First-principles data

pristine Cu(111), reaction [C4H9S]* + CoCp2 → C5H5* + [C4H9S]Co(C5H5) (CoCp2 = bis(cyclopentadienyl)cobalt) at a full inhibitor layer of butanethiol (bound by BuSH → C4H9S* + ½ H2; 6.1 per nm²), less one molecule per cell,, 1.48 nm² of surface per supercell by rev-vdW-DF2//r2SCAN+rVV10 (remark: not checked against measurements; the separated products may be too high) → reaction energy (from the separated reactants to the separated products) 2.63 eV